the precursor complex in the gas-phase ligand metathesis of TaH2(CH3O)3 with AlH3 giving TaH3(CH3O)2 and AlH2(CH3O) (singlet state) was studied in ωB97X-D3(BJ), where its Al-O distance (bond that the reaction forms) equals 3.36 Å and its Al-O Mayer bond order (bond that the reaction forms) equals 0.00.
Within r2SCAN, (01-12) cleavage through a layer of substitutional Ca on Al sites in rhombohedral aluminum oxide in R-3c (corundum-type structure, 2.05 Ca per nm² or 1 per 2 primitive cells of the plane, neutral cell, cut between atomic planes 1.35 Å apart, with O outermost on both sides, with Ca in the crystal before cleaving) is found to have a Bader charge of Ca of 1.52 e, a shortest Ca-O distance of 2.082 Å, a magnetic moment of Ca of 0.01 μB and an expansion normal to the sheet of 0.18 Å.
the gas-phase reaction CoCp(CO)2 + SiH(OSiH3)3 → CoH(CO)2 + Si(OSiH3)3(cyclo[CHCHCHCHCH]) (second reactant: a molecular model of a hydride; surface modeled: silica) was studied in ωB97X-D3(BJ), where its activation entropy at 298 K and 1 bar (from separated reactants, triplet path) equals -185.5 J/(mol K) and its zero-point contribution to the activation enthalpy (from separated reactants, triplet path) equals -5.9 kJ/mol.
The etch step (*Ge)(*Si)(*SiF)SiF + F2(g) → (*Si)(*SiF)SiF2 + *GeF (F2 breaking the Si-Ge back bond; Ge in place of one of the site's Si neighbours) on fluorine-passivated Si(100)-2×1 surface with one fluorine atom on each dimer atom (supercell cross-section 1.18 nm²) was studied in rev-vdW-DF2//r²SCAN+rVV10 (remark: not checked against measurements), where its reaction energy (from the separated reactants to the product) equals -6.14 eV.
Within RPBE//r²SCAN+rVV10, a-TiO2(001) (a = anatase), initially bare, with 5.5 O per nm² each replaced by 2 Br (1.28 nm^2 surface supercell) (remark: a rebuilt layer, which a real surface needn't reach; the starting surface has a lower form) is found to have a shift of the vacuum level from the unmodified surface (against the potential deep in the slab) of 1.53 eV.
Within HSE06 on r²SCAN geometries, an O atom (bonded to 3 In and 1 Zn at 2.19 to 2.27 Å) in amorphous In-Ga-Zn oxide (In:Ga:Zn = 5:1:6) (defect-free, quenched sample 7) (remark: such values missed their lab check; a learned potential made the glass) is found to have a quadrupole coupling C_Q of ¹⁷O of 3.16 MHz.
Cleavage fracture on (10-10) planes in hexagonal scandium in P6_3/mmc (cut across the 1.92 Å interlayer gap) was studied in r2SCAN (remark: a lower, probably false magnetic state was set aside), where its density of broken bonds equals 34.7 per nm² and its longitudinal elastic stiffness along the plane's normal equals 99 GPa.
An O atom (bonded to 2 Ga and 1 Zn; 3.24 Å from the defect) at an O vacancy (charge +2; the missing O was bonded to 2 Ga and 2 Zn; nearest metals Ga at 1.9 Å, Zn at 2.2 Å, Zn at 2.3 Å, Ga at 3.3 Å and Zn at 3.6 Å) in amorphous Ga-Zn mixed oxide with a molar Ga-to-Zn ratio of 1:1 was studied in HSE06 on r²SCAN geometries (remark: such values missed their lab check; a learned potential made the glass; includes a lasting rearrangement of the glass), where its quadrupole coupling C_Q of ¹⁷O equals 5.57 MHz.
Within DD-PBE0 on HSE06 geometries, the complex formed by a Si dopant on a Hf site and a Si dopant on a Hf site in ordered Hf0.5Zr0.5O2 in Pc (polar orthorhombic phase, Hf and Zr in alternate (001) planes, charge +1, spin 1/2, about C1 symmetry, nucleus: Si with 5 O at 1.68 to 1.81 Å, part of the defect, 1.81 Å from the atom with the most spin) (remark: a lower, rearranged state exists; the isotropic part lacks core polarization) is found to have an isotropic ²⁹Si hyperfine coupling a of 31.2 MHz and an axial ²⁹Si hyperfine coupling b (A∥ = a + 2b) of -0.46 MHz.
the aqueous GeH2(OH)-SnH3 + F⁻ reaction (Ge–Sn cleavage, GeSn cluster model) (3 extra explicit H2O, [etchant] = 1 M, direct route, no adduct) was studied in r²SCAN-D4/SMD//B3LYP-D4 (remark: this method missed its lab check), where its Gibbs energy of the reactant complex relative to the separated reactants (25 °C) equals 23.7 kJ/mol, its Gibbs energy of the first transition state relative to the separated reactants (Ge-F forms, Ge-O forms and Ge-Sn breaks, 25 °C) equals 100.4 kJ/mol and its Gibbs energy of the second transition state relative to the separated reactants (H transfer, 25 °C) equals 104.5 kJ/mol.
Within LAK on r²SCAN geometries, an O atom (bonded to 2 In and 1 Ga; 2.61 Å from the defect) at an O vacancy holding two H (charge +2; as one H on metal and a hydroxyl; the missing O was bonded to 2 Ga; nearest metals Ga at 1.8 Å, Ga at 2.0 Å, Ga at 2.7 Å, In at 3.3 Å and In at 3.5 Å) in amorphous In-Ga mixed oxide with a molar In-to-Ga ratio of 1:2 (remark: such values missed their lab check; a learned potential made the glass) is found to have a quadrupole coupling C_Q of ¹⁷O of 5.44 MHz.
The complex formed by an Al dopant on a Zn site and a missing Ga atom in monoclinic IGZO in P2/m (ordered cation arrangement, net magnetization 1 μB (q = -1), 0 μB (q = -2)) was studied in HSE06 (remark: one charge is never the lowest (negative U); the same atoms are lower as another defect), where its mass-weighted displacement ΔQ between the charge states (-1/-2) equals 3.14 amu^½ Å and its largest displacement of an atom between the charge states (-1/-2) equals 0.19 Å.
An O atom (of a hydroxyl; neighbours Ga at 1.96 Å (which has 3 O), Zn at 2.01 Å (5 O), Zn at 2.20 Å (4 O); H at 1.000 Å; 1.0 Å from the defect) at an O vacancy holding two H (charge +2; as one H on metal and a hydroxyl; the missing O was bonded to 2 Ga and 2 Zn; nearest metals Zn at 1.5 Å, Ga at 1.9 Å, Zn at 2.2 Å, Ga at 2.3 Å and Ga at 3.3 Å) in amorphous multicomponent oxide with In, Ga and Zn cations in a mole ratio of 1:3:2 was studied in LAK ΔSCF on r²SCAN geometries (remark: a learned potential made the glass; without the cell's charged background, about 0.2 eV higher per unit of positive charge), where its core-level O 1s binding-energy shift (relative to its element's mean in the defect-free film) equals 1.76 eV.
Within LDA, bilayer MoSSe with the Se–Se interface (S–Mo–Se/Se–Mo–S) and AbA BcB stacking (1 GPa pressure applied perpendicular to the layers, first letter is the lowest site, anion sites in capitals) (remark: not checked against measurements) is found to have a valence band maximum relative to the vacuum above of -6.018 eV and a conduction band minimum relative to the vacuum above of -4.817 eV.
Interstitial Li at the B core of the 90° Shockley partial in BAs in F-43m (Burgers vector 1/6⟨112⟩, line along ⟨110⟩, glide plane (111), core structure: glide set, with the double-period reconstruction, one defect per 13.5 Å of line) was studied in r2SCAN, where its distance from Li to its nearest atom (in the bulk, charge +1) equals 2.12 Å and its Löwdin charge of Li (in the bulk, charge +1) equals 0.77 e.
Within TASK on r²SCAN geometries, MgZnO2 (Pmc21) with Mo on 3.12% of the Mg sites (6.6×10²⁰ cm⁻³) (ordered alloy, periodic array of neutral dopants, at the undoped r2SCAN lattice, site symmetry 1, no spin-orbit coupling) (remark: the same calculation in HSE06 missed its lab check; another form is close in energy, and other methods may prefer it; the mass is rough, as the band is strongly mixed; dopant states pin the Fermi level, so the carrier count is an estimate) is found to have an optical effective mass of the electrons of 0.492 m_e and a unscreened plasma energy of 1.03 eV.
Within HSE06 on r²SCAN geometries, an O atom (bonded to 3 Ga and 1 Zn; 3.46 Å from the defect) at an O vacancy (charge 0; the missing O was bonded to 2 Ga and 2 Zn; nearest metals Ga at 1.6 Å, Ga at 1.8 Å, Zn at 2.5 Å, Zn at 2.6 Å and Zn at 2.8 Å) in amorphous Ga-Zn mixed oxide with a molar Ga-to-Zn ratio of 2:1 (remark: such values missed their lab check; a learned potential made the glass) is found to have a quadrupole coupling C_Q of ¹⁷O of -1.15 MHz.
Within rev-vdW-DF2, the band of the Si-O stretch of OH bonded to Hf and Si (one mode per cell) at the reacting site before the step O-HfCl3* + H → O-HfCl2* + HCl (earlier: HfCl4 binds at O-H and loses Cl as HCl) on hydroxylated α-cristobalite SiO2(101) (single silanols, 4.9 OH/nm²) (supercell cross-section 1.6 nm²) is found to have a mean length of the stretching bonds of 1.688 Å.
Within r²SCAN+rVV10, a single Pd adatom on clean InAs(110) (remark: this method missed its lab check on metal adatoms; one such structure, met by chance) is found to have an adsorption energy from the free atom, once it has entered or rearranged the surface of -3.977 eV.
Within HSE06 on r²SCAN geometries, an O atom (bonded to 2 In, 1 Ga and 1 Zn at 1.91 to 2.32 Å) in amorphous multicomponent oxide with In, Ga and Zn cations in a mole ratio of 3:2:1 (pristine structure from quench run 6) (remark: such values missed their lab check; a learned potential made the glass; the sign means little, as η is near 1) is found to have a quadrupole coupling C_Q of ¹⁷O of 2.70 MHz.
the surface step [AlH(Me-amd)]_ads → [AlH]_ads + [Me-amd]_ads on the Al/Ru-terminated (110) facet of RuAl (Me-amd: N,N'-dimethylacetamidinate) was studied in r²SCAN+rVV10//rev-vdW-DF2 (remark: this method puts whole depositions too far uphill; the slab's lower magnetic state isn't used), where its reaction energy (each species adsorbed separately) equals 0.73 eV.
free-standing GeO2 in the rutile structure (P42/mnm, (100) slab, thickness = 6 cation layers) (2×2 surface unit cell, area 51 Å², HF adsorbed on both sides, 3 on each) was studied in r²SCAN+rVV10 (remark: not checked against measurements), where its surface energy (mean of both faces, relative to the crystal and free HF at 0 K) equals 0.04 J/m2, its energy relative to the bulk rutile (P42/mnm) phase and free HF at 0 K equals 9.9 meV per cation and its energy change from the bare film (per HF taken up, negative if favorable) equals -1.514 eV.
the reaction Pt(CH3)3(Cp)* → Pt(CH3)2(Cp)* + CH3* on Si-terminated PtSi(011) (axes b < a < c) precovered with 2.5 H per nm² (cell cross-section 1.58 nm^2) was studied in rev-vdW-DF2 (remark: this method missed its lab check on clean surfaces' barriers; any barrier to entering the layer is left out; only an estimate, as no saddle converged), where its energy of the transition state relative to the gas-phase reactant equals -0.29 eV.
a free-standing ZrO2 slab (parent phase: polar orthorhombic Pca21, orientation: (001), cation layers: 6) (1 by 2 cell, polar axis c, positive face gains 3 F⁻ and negative face has as many O swapped out for F per 53 Å² cell) was studied in r²SCAN on r²SCAN+rVV10 geometries (remark: not checked against measurements; includes the effect of the field from its faces' net charge; it may have no barrier to the lower form; rough, as the bare film leaves this phase; only metastable), where its energy change from the bare film (per pair of charges put on the faces, taking up HF and giving off H2O, negative if favorable) equals -2.275 eV.
tetragonal (P42/nmc) HfO2 with N on 1.56% of the anion sites and H on 1.56% of the anion sites (stress-free, Hf32O62NH cell) was studied in r²SCAN+rVV10, where its effective coordination number of H equals 2.9 and its mean bond length of H equals 2.132 Å.
Within rev-vdW-DF2, the reaction Rh(CH2CHCHCH2)(Cp)* → Rh(CH2CHCHCH2)* + (Cp)* on Rh(111) precovered with 1.9 (Cp) per nm² (cell cross-section 1.57 nm^2) (remark: this method missed its lab check on clean surfaces' barriers; no saddle, as the path falls straight to the products; the top lies below the separated reactants or products) is found to have an energy of the proposed path's top relative to the gas-phase reactant of -1.68 eV.
Within r²SCAN ΔSCF on r²SCAN+rVV10 geometries, a C atom (in C10H9Co2O4; bonded to O and Co, and to Ir of the surface; one of 2 alike) of reacted dicobalt hexacarbonyl tert-butylacetylene (split into C10H9Co2O4 (on Ir), 2 × CO (on Ir) and H (on Ir)) on bare Ir(111) slab (adsorbed at a surface density of 0.63 × 10¹⁴ per cm²) (remark: its lab check passed, but had no case like this; other products may be lower) is found to have a core-level C 1s binding energy (from the Fermi level, calibrated to one measured line) of 285.59 eV.
Migration of the B interstitial in tetragonal molybdenum disilicide in I4/mmm (∥ [001], fastest axis) was studied in r²SCAN + harmonic transition-state theory (remark: not checked against measurements; most of the impurity would be trapped at vacancies, so a measured diffusivity would be lower), where its log10 of the diffusivity in m²/s (100 °C) equals -38.5, its log10 of the diffusivity in m²/s (400 °C) equals -24.0, its log10 of the diffusivity in m²/s (800 °C) equals -17.2, its activation energy of diffusion (Arrhenius slope at 400 °C) equals 2.41 eV and its log10 of the diffusion prefactor D0 in m²/s (400 °C) equals -5.9.
The removal of one surface atom as NiBr2(g) on (010)-oriented NiSi (Pnma axes, b shortest) with 14.2 bromine atoms per square nanometer adsorbed on its previously bare surface (1.13 nm^2 surface supercell) was studied in RPBE//r²SCAN+rVV10 (remark: not checked against measurements; a rebuilt layer, which a real surface needn't reach; an upper bound; may include the layer's own relaxation; the starting surface has a lower form), where its removal energy (at the easiest site found, with any ligands taken from the surface) equals 1.75 eV.
Within r2SCAN, Co substituting for Ir at the Σ3 (111)[1-10] symmetric tilt grain boundary in CsCl-type IrAl (one solute atom per 0.62 nm²) (remark: not checked against measurements; the fracture surfaces are metastable) is found to have a Rice-Wang change in the work of separation per solute atom (negative if embrittling) (solute at its most stable site on either fracture surface) of -0.47 eV, a change in the work of separation per area (solute at its most stable site on either fracture surface) of -0.12 J/m² and a free-surface segregation energy from a substitutional site in bulk IrAl (negative if bound) (solute at its most stable site on either fracture surface) of -0.12 eV.
An O atom (bonded to 3 In at 2.08 to 2.12 Å) in amorphous In-Zn oxide (In:Zn = 1:1) (defect-free, quenched sample 5) was studied in HSE06 on r²SCAN geometries (remark: such values missed their lab check; a learned potential made the glass), where its quadrupole coupling C_Q of ¹⁷O equals 6.55 MHz.
wurtzite CdS, space group P6₃mc (No. 186), doped with Br at 1.39% of the S sites (2.8×10^20 cm^-3) (non-SOC calculation, ordered array of charge-neutral dopants, undoped r2SCAN+rVV10 cell parameters) was studied in r2SCAN (remark: not checked against measurements), where its Fermi level above the conduction band edge (undoped host with as many electrons in rigid bands) equals 0.679 eV and its density of states at the Fermi level (undoped host with as many electrons in rigid bands) equals 8.2e+20 per eV per cm³.